Simulation summary

1. Bi<sub>2</sub>ZrSb (Cmc2<sub>1</sub>): DFT (r2SCAN) mass density 9.653 g/cm3, average nearest-neighbour interatomic distance 3.033 Å, a 4.088 Å, b 10.81 Å, c-axis length 9.827 Å, ⟨d<sub>NN</sub>⟩ (Zr site, 9-fold coordination) 3.114 Å
2. C<sub>4</sub>H<sub>14</sub>F<sub>2</sub>CoN<sub>2</sub>O<sub>6</sub> (P2<sub>1</sub>/c): DFT-PBEsol mass density 1.987 g/cm3, average nearest-neighbour interatomic distance 1.138 Å, a 9.331 Å, b 6.203 Å, c-axis length 9.234 Å, ∠(a, c) of the conventional cell 117.7 °
3. PdCo (P3m1): DFT-PBEsol mass density 10.82 g/cm3, average nearest-neighbour interatomic distance 2.497 Å, a 2.637 Å, c-axis length 8.426 Å, ⟨d<sub>NN</sub>⟩ (Pd site, 12-fold coordination) 2.672 Å
4. BeCd<sub>7</sub>S<sub>6</sub>Se<sub>2</sub> (P3m1): hybrid DFT (HSE06) mass density 4.769 g/cm3, average nearest-neighbour interatomic distance 2.485 Å, a 4.122 Å, c-axis length 27.13 Å, ⟨d<sub>NN</sub>⟩ (Be site, 4-fold coordination) 2.368 Å
5. PtFeTaTi (F-43m): DFT (r2SCAN) mass density 12.99 g/cm3, average nearest-neighbour interatomic distance 2.711 Å, a 6.260 Å, ⟨d<sub>NN</sub>⟩ (Pt site, 8-fold coordination) 2.711 Å
6. MoNb<sub>4</sub>Ti (F-43m): DFT (r2SCAN) mass density 7.859 g/cm3, average nearest-neighbour interatomic distance 2.834 Å, a 7.581 Å, ⟨d<sub>NN</sub>⟩ (Nb site, 6-fold coordination) 2.680 Å
7. SnAl<sub>2</sub>Cu<sub>3</sub> (Amm2): DFT (r2SCAN) mass density 6.772 g/cm3, average nearest-neighbour interatomic distance 2.612 Å, a 3.933 Å, b 3.912 Å, c-axis length 11.58 Å, ⟨d<sub>NN</sub>⟩ (Al site, 13-fold coordination) 2.808 Å
8. Au<sub>4</sub>W (I4/m): DFT (r2SCAN) mass density 18.99 g/cm3, average nearest-neighbour interatomic distance 2.829 Å, a 6.383 Å, c-axis length 4.171 Å, ⟨d<sub>NN</sub>⟩ (Au site, 12-fold coordination) 2.891 Å